DFT results

CdAs2 (cadmium arsenide) [I4_122] / PET-OMAD-S (machine-learned potential) / ΔHf: 0.0 eV atom⁻¹; vs experiment: formation enthalpy = -17.5 kJ/mol (tetragonal, 298 K)
PbI2 (lead iodide), ultrathin sheet, two monolayers stacked with a 180° twist, iodine above deeper-lying iodine / LDA / binding energy per unit area between the two layers: 0.134 J/m2
WTe2, sheet, two layers, parallel, Te over Te / HSE06@PBE / E_vac − E_VBM: 4.7 eV
Ag-Cu-Sn compound AgCu2Sn [Pmm2] / PBEsol / density of states within about 0.4 eV of the Fermi energy: 0.268 states/eV per atom
SnTe2, sheet / PBE+D3(BJ) / lattice parameter along the a axis: 4.055 Å / average nearest-neighbor distance: 2.953 Å / thickness t measured between outermost atomic centres: 3.599 Å
CdHgZn2Se2Te2 [Pmm2], 2/2 superlattice / PBEsol / avg. distance from Hg to its 4 NNs: 2.725 Å
SnSeTe, ultrathin sheet, 180°-twisted bilayer, Te-on-Te stacking / PBE / calculated band gap: 0.0 eV
Nb-Ir-Au compound Nb6IrAu [Pm-3], 1/1 superlattice / LDA / ΔHf: -0.3 eV atom⁻¹
NbW2CrAsP [Pm], 2/2 superlattice / PBE / density of states within about 0.4 eV of the Fermi energy: 0.565 states/eV per atom
CsLuScCAs [P4mm], 1/1 superlattice / PET-OMAD-S (machine-learned potential) / bulk elastic modulus: 32 GPa
HfTiO4 [Cmmm], 1 + 1 superlattice / WC / calculated band gap: 2.1 eV; vs experiment: HfTiO4 (orthorhombic, Pbcn): optical gap = 3.42 eV (film, annealed, indirect allowed transition, XPS Hf:Ti 0.38:0.62, optical absorption)
MgI2 (magnesium iodide), ultrathin sheet, 180°-twisted bilayer, I-on-I stacking / HSE06 / E_vac − E_VBM: 7.0 eV
1T-TiSe2 / PBE+D3(BJ) / crystal density: 5.559 g cm⁻³ / average nearest-neighbor distance: 2.541 Å / lattice parameter along the a axis: 3.481 Å / c-axis length: 5.857 Å / avg. distance from Ti to its 6 NNs: 2.541 Å; vs experiment: density = 5.26 g/cm³ (hexagonal), a = 3.535 Å (CdI2 type)
Ag2Se (silver selenide) [Fm-3m] / PBEsol / isotropic shear modulus μ (Hill approximation): 1.38 GPa / Hill-averaged Young's modulus: 4.13 GPa / C11: 73.55 GPa / C12: 72.72 GPa / C44: 2.92 GPa / polycrystalline Poisson's ratio ν (Hill average): 0.491
A-type Y2O3 [P-3m1] / PBE / directional harmonic mean hole mass ⟨1/mh*⟩⁻¹: 0.893 m0
silver subfluoride (Ag2F) [P-3m1] / PBE / density of states within about 0.4 eV of the Fermi energy: 0.122 states/eV per atom